First-principles data

r²SCAN predicts that Cu2GeSSe2 (#36) has a calculated minimum direct band gap of 0.311 eV.
HSE gives Lu8O8H7F (R3m) a calculated energy gap of 4.3 eV.
DFT-LDA predicts that Ag3BrI2 (Imm2) has a calculated minimum direct band gap of 0.908 eV.
MACE-MPA-0 (machine-learned potential) predicts that La4InGaN2 (#187) has an enthalpy of formation of -0.9 eV/atom.